First-principles data

compound	case	theory	remark	result
AlN (wurtzite), Mg content 4.17% and Hf content 4.17% of cation sites	stress-free, one quasi-random Al44Mg2Hf2N48 cell, uniform polarization reversal through the layered hexagonal structure	r2SCAN+rVV10	not checked against measurements	energy barrier to polarisation reversal, ΔEb 188.8 meV per formula unit; energy difference between the reversed and initial states at fixed dopant positions 2.4 meV per formula unit; half of the polarisation reversal 2P_s along the c-axis 130.5 μC/cm²
wurtzite GaN containing 41.7 at.% scandium relative to total cations	(0001) film at 0% biaxial strain, one quasi-random Ga28Sc20N48 cell, uniform polarization reversal through the layered hexagonal structure	DFT-LDA	not checked against measurements	energy barrier to polarisation reversal, ΔEb 242.1 meV per formula unit; energy difference between the reversed and initial states at fixed dopant positions -1.6 meV per formula unit
polar orthorhombic (Pca21) Hf0.5Zr0.5O2 with Sc on 6.25% of the cation sites and compensating vacancies on 1.56% of the O sites	(111) film at +3% biaxial strain, one quasi-random Hf15Zr15Sc2O63 cell, lowest unconstrained path found for polarization reversal in 32 formula units	DFT-LDA	not checked against measurements	energy barrier to polarisation reversal, ΔEb 13.2 meV per formula unit
wurtzite Al0.67Sc0.33N containing 16.7 at.% yttrium relative to total cations	stress-free, one quasi-random Al24Sc16Y8N48 cell, lowest unconstrained path found for polarization reversal in 48 formula units	r²SCAN	not checked against measurements	energy barrier to polarisation reversal, ΔEb 41.6 meV per formula unit